First-principles data

monoclinic ordered KBr₀.₈I₀.₂ in C2/m, on the lattice of Tl5Br4I | DFT-PBEsol (remark: doubtful) | hole effective mass (harmonic mean over directions): 1.499 m_0
tetragonal potassium hexabromotitanate (K₂TiBr₆) in I4/m | DFT-HSE06 (remark: doubtful) | hole effective mass (harmonic mean over directions): 1.587 m_0
monoclinic ordered Al₀.₅Ga₀.₅VO₄ in Cm | DFT-r2SCAN (remark: doubtful: two programs disagree under PBEsol) | hole effective mass (harmonic mean over directions): 2.541 m_0
triclinic NaC₉H₇O₇ in P1̄, -0.5% uniaxial strain along [001] | TASK (remark: doubtful) | hole effective mass (harmonic mean over directions): 3.011 m_0
tetragonal RbAgHgTe₂ in I4̄m2 | DFT-r2SCAN | hole effective mass (harmonic mean over directions): 0.971 m_0
Sr3Mg2Ag2P4 in P-3m1 | DFT-r2SCAN | hole effective mass (harmonic mean over directions): 0.168 m_0 | polycrystalline shear modulus in the Voigt-Reuss-Hill approximation: 42.15 GPa | modulus of elasticity (Hill average): 102.8 GPa | elastic modulus C11: 132.6 GPa | elastic modulus C12: 41.85 GPa
inverse spinel magnesium orthotitanate in Imma, +3% biaxial strain in the (010) plane | DFT-PBEsol (remark: doubtful) | hole effective mass (harmonic mean over directions): 1.198 m_0
Sn2Zn2SeTe3 in P3m1 | r²SCAN+rVV10 | hole effective mass (harmonic mean over directions): 0.441 m_0
CuAu-ordered CuGaS2 in P-4m2 | MS0 | hole effective mass (harmonic mean over directions): 0.433 m_0 [observed: CuGaS2 (phase not stated): hole mass 0.69 m_e (average)]
orthorhombic Li₂MgI₄ in Cmmm | DFT-r2SCAN (remark: doubtful) | hole effective mass (harmonic mean over directions): 0.764 m_0
tetragonal Sr₃TiSnO₇ in I4mm | r²SCAN+rVV10 | hole effective mass (harmonic mean over directions): 1.443 m_0
rhombohedral In₂Al₅P₃As₄ in R3m, at 3 GPa | DFT-PBEsol | hole effective mass (harmonic mean over directions): 0.254 m_0
C10H6B2F4N4 in C2/m | DFT (LDA) (remark: doubtful) | hole effective mass (harmonic mean over directions): 2.142 m_0
Sr3Lu2O5Te in P4/mmm | TASK | hole effective mass (harmonic mean over directions): 0.732 m_0
orthorhombic InAl₆P₂As₅ in Imm2 | DFT-PBEsol | hole effective mass (harmonic mean over directions): 0.273 m_0
Cs4CdZnGe2 in C2/m, +3% biaxial strain in the (001) plane, other dimensions held | DFT-r2SCAN | hole effective mass (harmonic mean over directions): 0.791 m_0 | E(ε) − E(0): 6.414 meV atom⁻¹ | mean in-plane normal stress in the tension-positive convention: 0.834 GPa